r2SCAN+SOC gives a neutral In vacancy (VIn) in MgInAl (space group P4/nmm) (relative to the pure elements, supercell of 54 atoms) (remark: doubtful: it includes the strain energy of another functional's geometry) a defect formation energy of 0.41 eV. DFT (PBEsol) predicts that a neutral Al vacancy in a sheet of GaAlSe3 (60-atom cell, from the pure elements) (remark: doubtful: the cell isn't fully relaxed) has a defect formation energy of 4.87 eV. DFT (LDA) predicts that a neutral In interstitial in Au4In2Sb (space group P21/m) (28-atom cell, from the pure elements) (remark: doubtful: it includes the strain energy of another functional's geometry) has a defect formation energy of 0.06 eV. DFT (LDA) predicts that Li incorporated on the Zn sublattice (LiZn) (site 2 of 2) in CaZn (space group P63/mmc) (sublattice concentration 1/16) has a density of states within about 0.4 eV of the Fermi level of 0.782 states/eV per atom. DFT (r2SCAN) predicts that Hf2NbC3(001) surface (space group I4/mmm) (slab thickness = 6.8 Å) has a density of states within about 0.2 eV of the Fermi level of 0.240 states/eV per atom. DFT (PBEsol) predicts that a neutral Rb vacancy (VRb) in Rb2NaP (space group P63/mmc) (32-atom supercell) has a net spin moment of the cell of 0.989 μB and a largest spin moment on one atom of 0.128 μB. DFT (r2SCAN) gives powellite (calcium molybdenum oxide) a lattice constant a of 5.236 Å, a lattice constant c of 11.39 Å, a density of 4.253 g/cm³, a mean distance to the nearest neighbour of 1.891 Å and a shortest distance between two atoms of 1.780 Å. Measurements on it find a = 5.226, c = 11.43 Å (scheelite, 298 K, X-ray diffraction) and a density of 4.35 g/cm³ (tetragonal, 298 K). DFT (PBEsol) gives Ta incorporated on the Hf sublattice (TaHf) in MnHfF6 (space group R-3) (sublattice concentration 1/4) (remark: doubtful: the cells may be in different spin or electronic states, so their differences needn't come from the stated change) a computed widest gap near the Fermi level of 1.875 eV and a computed gap between filled and empty levels of 0.000 eV. BEEF-vdW gives a neutral Pt-on-Y antisite defect (PtY) (next to 6 S) in Y5PtS4 (space group I4/mmm) (30-atom supercell) a density of states within about 0.4 eV of the Fermi level of 0.469 states/eV per atom. DFT (PBEsol) gives P incorporated on the Bi sublattice (PBi) in Ba5Sn2Bi (space group Fmmm) (sublattice concentration 1/4) a density of states within about 0.4 eV of the Fermi level of 0.601 states/eV per atom. DFT (PBEsol) predicts that the (110) surface of Ni4CuSn (space group C2/m) (13.0 Å film) has a surface energy of 2.14 J/m2. DFT (r2SCAN) gives Sn incorporated on the P sublattice (SnP) in K2BaMgP2O8 (space group P-3m1) (sublattice concentration 1/6) a substitution energy of 7.75 eV. r2SCAN+rVV10 predicts that Fe substituting for Cu in Sc6Cu2O (space group P21/c) (1 in 8) has a computed gap between filled and empty levels of 0.000 eV. HSEsol gives HfCoSi2 (space group Cmcm) a computed band gap of 0.00 eV. r2SCAN+SOC gives BaLaAu4(11-20) surface (space group P6/mmm) (slab thickness = 9.5 Å) a density of states within about 0.2 eV of the Fermi level of 0.542 states/eV per atom. hybrid DFT (HSE06) gives N incorporated on the O sublattice (NO) (5-fold site) in α-sodium monouranate (dopant: N, 12.5%) (remark: doubtful) a computed widest gap near the Fermi level of 1.612 eV and a net spin moment of the cell of 0.991 μB. rMS-RPBEl gives Sc2RhZn(110) surface (space group Fm-3m) (slab thickness = 11.5 Å) (remark: doubtful) a density of states within about 0.2 eV of the Fermi level of 0.684 states/eV per atom. DFT (PBEsol) gives the (100) surface of SnGeTe2 (space group Fdd2) (15.1 Å film) a surface energy of 0.37 J/m2. DFT (r2SCAN) predicts that Ga incorporated on the Al sublattice (GaAl) (next to 2 Ir and 6 Rh) in IrRh5Al6 (space group C2/m) (sublattice concentration 1/18) has a lattice constant a of 4.218 Å, a lattice constant b of 12.65 Å, a lattice constant c of 5.963 Å, a mean distance from the doped site to its 8 nearest neighbours of 2.587 Å and a change in volume per atom of 0.142 %. hybrid DFT (HSE06) predicts that NbPd2Al (space group P4/mmm) (remark: doubtful: the average over energy may be far from the value at the Fermi level itself, and can even change the other way) has a density of states within about 0.4 eV of the Fermi level of 0.485 states/eV per atom. DFT (PBEsol) predicts that a neutral Co vacancy (VCo) in BaFeCoP2 (space group I-4m2) (relative to the pure elements, supercell of 25 atoms) has a defect formation energy of 2.04 eV. hybrid DFT (HSE06) predicts that Hf2Co4Ga3 (space group C2/m) has a density of states within about 0.2 eV of the Fermi level of 0.184 states/eV per atom, a spin polarisation near the Fermi level of 21.33 % and a largest spin moment on one atom of 1.609 μB. DFT (r2SCAN) predicts that Y3Pd2Mg (space group P4/mmm) has a computed band gap of 0.00 eV. r2SCAN+rVV10 predicts that the (001) surface of Ca2SiO4 (space group C2/c) (14.9 Å film) has an ionization energy of 6.79 eV. PET-OMAD-S (machine-learned potential) predicts that VAu3(100) surface (space group P4/nmm) (slab thickness = 9.3 Å) has a surface energy of 1.55 J/m2. DFT (r2SCAN) gives MoAl (space group P4/nmm) an elastic constant C33 of 271.5 GPa, an elastic constant C44 of 136.9 GPa, a Poisson's ratio (Hill average) of 0.241, a longitudinal speed of sound in a polycrystal of 6.973 km/s, a transverse speed of sound in a polycrystal of 4.075 km/s and an elastic Debye temperature of 542.7 K. rVV10 predicts that TlCrO2Cl2 (space group Pmm2) has a lowest optical phonon at the zone centre (negative if imaginary) of 39.33 cm⁻¹. DFT (r2SCAN) gives La2NiCuGe2 (space group P-6m2) a volume of 21.7 Å³/atom. DFT (r2SCAN) gives Pb incorporated on the Ga sublattice (PbGa) in Ta10Ga6C (space group P-31m) (sublattice concentration 1/12) a density of states within about 0.4 eV of the Fermi level of 0.405 states/eV per atom. DFT (PBEsol) gives PdSn (space group Pnma) a density of states within about 0.2 eV of the Fermi level of 0.238 states/eV per atom. SevenNet-l3i5 (machine-learned potential) predicts that Sb incorporated on the S sublattice (SbS) (5-fold site) in BaLaAgS3 (space group Cmcm) (sublattice concentration 1/18) has a substitution energy of 2.57 eV. DFT (PBEsol) gives W4Ir5Zn (space group P4/mmm) a lowest optical phonon at the zone centre (negative if imaginary) of 50.34 cm⁻¹.